Simulation summary

- SiH3SiH* → SiH3* + SiH* on Si-terminated tetragonal MoSi2(112): harmonic transition-state theory on r²SCAN+rVV10//rev-vdW-DF2 (remark: the same calculation in rev-vdW-DF2 missed its lab check on barriers; the surface itself rearranges) log10 of the backward rate constant in site⁻¹ s⁻¹ at 300 °C and unit coverages 3.1
- the reaction Mo(CH3)I3* → MoI3* + CH3* on Mo(110): harmonic transition-state theory on r²SCAN+rVV10//rev-vdW-DF2 (remark: the same calculation in rev-vdW-DF2 missed its lab check on barriers; a bond is so stretched that an adsorbate may be little more than its pieces; DFT didn't follow the whole path; the saddle is mainly another motion than the bond's breaking; further bonds break past the saddle) log10 of the backward rate constant in site⁻¹ s⁻¹ at 300 °C and unit coverages 2.4